| formula | case | method | shortest Bi–O bond distance to the ligand [Å] | longest Bi–O_L bond length [Å] | shortest Bi–O(aqua) bond length [Å] | largest Bi–O_w bond distance [Å] |
|---|---|---|---|---|---|---|
| [Bi(NO3)2(H2O)4]⁺ cation in water | distorted dodecahedral, singlet, ligand bound by 4 O; ligand, in any protonation state: nitrate | B3LYP-D4/C-PCM with no outer waters | 2.561 | 2.577 | 2.468 | 2.481 |